Computed values

[DFT (r2SCAN)] DyPt3B in P4mm, #99: Fermi-level density of states = 0.16 per eV per atom
[DFT (r2SCAN)] SrNiAl4 in Cmcm: electron occupation of the 3d subshell per nickel atom = 8.9, nickel 3d band centre (filled states only, Fermi level at zero) = -2.33 eV, electron occupation of the 3p subshell per aluminum atom = 2.3, aluminum 3p band centre (filled states only, Fermi level at zero) = -2.90 eV
[DFT (r2SCAN)] PuFePH in P4/nmm, #129: enthalpy of formation = -0.81 eV atom⁻¹
[DFT (r2SCAN)] YRu2Zn2C in P4/mmm, #123: imaginary dielectric function ε2 (interband only) at 3 eV = 11, imaginary dielectric function ε2 (interband only) at 5 eV = 7.5